r²SCAN+rVV10 run on hydroxyl-covered (0001) face of alpha-Al2O3 with 15.3 bridged OH groups/nm², gain peak (mostly the rock of CH3 bonded to C) in the infrared difference spectrum (after less before, reacting groups only, field normal to the surface, 20 cm-1 line width) of the step O-H* + Hf(MeCp)2Me(OMe) → O-Hf(MeCp)2(OMe)* + CH4, 1.4 nm² per periodic cell (remark: such values missed their lab check in r2SCAN+rVV10; the product may have lower forms) finished: harmonic wavenumber = 1035 1/cm
r²SCAN+rVV10 run on dimerized Ge(100)-(2×1) slab with one Ge–OH and one Ge–H bond per dimer (all Ge–OH on the same side of the row), band of the rock of CH2 bonded to C and N (mixed with the rock of CH3 bonded to C; rock of CH3 bonded to N; the higher in wavenumber of 2 such; 2 modes per cell) at the reacting site after the step O-H* + Hf(NEtMe)4 → O-Hf(NEtMe)3* + HNEtMe, 1.3 nm² per periodic cell (remark: the product may have lower forms) finished: intensity-weighted harmonic frequency ΣI_iω_i/ΣI_i = 1162 1/cm
r²SCAN+rVV10 run on clean AlAs(110), band of the rock of CH3 bonded to C (the 2nd highest in wavenumber of 3 such; 2 modes per cell) at the reacting site after the step AsH2C(CH3)3(g) → AsHC(CH3)3* + H* (at two bonded surface atoms (bare Al and bare As)), 1.4 nm² cell (remark: the product may have lower forms) finished: intensity-weighted harmonic frequency ΣI_iω_i/ΣI_i = 1037 1/cm, harmonic frequency of the deuterated isotopologue (D replacing H) = 827 1/cm
HSE06-D3(BJ) run on amorphous SiO2 surface carrying 4.1 × 10¹⁴ OH/cm², band of the bend of OH bonded to Si (mixed with the Si-O stretch of OH bonded to Si; the 3rd highest in wavenumber of 4 such; 2 modes per cell), 1.5 nm² per periodic cell (remark: such values missed their lab check in r2SCAN+rVV10; one small patch, and a learned potential made the glass) finished: intensity-weighted harmonic frequency ΣI_iω_i/ΣI_i = 996 1/cm